Simulation summary

Task: estimate the r2SCAN meta-GGA result for CoW (Pm-3m) (remark: not the ground state).
Answer: calculated electronic band gap 0.00 eV

Q: What does HSE06 hybrid DFT give for Ga₂Sc₃Na₃N₆ (P-6, hexagonal) (+1.6% (0001) biaxial strain)?
A: The calculated electronic band gap is 0.79 eV.

Task: estimate the HSE06 hybrid DFT result for AlGaCu₂S₂Se₂ (C2, monoclinic).
Answer: calculated electronic band gap 2.20 eV

Q: What does DFT (PBEsol) give for RuCr₃Mo₂Mn₂ (Pmmm, orthorhombic) (external pressure of 3 GPa) (remark: doubtful)?
A: The calculated electronic band gap is 0.00 eV.

Task: estimate the HSE06 hybrid DFT result for CdZnPbSe4 (I-4).
Answer: calculated electronic band gap 1.10 eV

Q: What does HSE06 hybrid DFT give for Hg₂CdMgSe₄ (P3m1, trigonal) (-3% (0001) biaxial strain)?
A: The calculated electronic band gap is 0.50 eV.

Task: estimate the PBEsol+DMFT result for TiCo7 (Fm-3m) (-1.5% biaxial strain in the (001) plane).
Answer: calculated electronic band gap 0.00 eV

Task: estimate the HSE06 hybrid DFT result for CsBrI₆ (C2/m, monoclinic).
Answer: calculated electronic band gap 1.63 eV

Q: What does B3PW91 give for FrNa2LiCu2P2 (C2/m) (at 4 GPa) (remark: doubtful)?
A: The calculated electronic band gap is 1.40 eV.

In the lab, unstrained Fe (gamma, Fm-3m) shows a band gap of 0 eV (metallic, no gap).
Q: What does PBEsol+DMFT give for fcc Fe (Fm-3m) (-1.5% uniaxial strain along [110])?
A: The calculated electronic band gap is 0.00 eV.

Task: estimate the optB88-vdW result for C₂H₆Hg (P2₁/c, monoclinic).
Answer: calculated electronic band gap 4.17 eV

Task: estimate the r²SCAN+SOC result for Ga₂CuTe₄ (I-42m, tetragonal) (starting space group Fmm2).
Answer: calculated electronic band gap 0.00 eV

Q: What does r2SCAN meta-GGA give for AuNiCr₂ (P4/mmm, tetragonal) (uniaxial [110] strain of +1.2%)?
A: The calculated electronic band gap is 0.00 eV.

Task: estimate the DFT (PBEsol) result for RuPrBa₂O₆ (P4/mmm, tetragonal) (P4/mmm atomic arrangement with 67% mixed pairs).
Answer: calculated electronic band gap 0.00 eV

Task: estimate the LAK result for PbMnTl₄F₁₂ (R-3m, rhombohedral) (external pressure of 6 GPa).
Answer: calculated electronic band gap 1.82 eV

Task: estimate the r2SCAN meta-GGA result for NiPtCoSi₃ (Pmm2, orthorhombic) (uniaxial [100] strain of -1.2%).
Answer: calculated electronic band gap 0.00 eV